Calculated properties

the reaction Ru(dmpd)2(g) + 14 O2(g) → Ru(s) + 14 CO2(g) + 11 H2(g), dmpd: 2,4-dimethylpentadienyl
functional: rev-vdW-DF2
remark: this method missed its lab check, putting depositions too far uphill
electronic reaction energy: -54.18 eV
reaction free energy with each gas at 1 bar (200 °C): -61.34 eV
reaction free energy with each gas at 1 bar (300 °C): -62.49 eV
reaction free energy with each gas at 1 bar (400 °C): -63.68 eV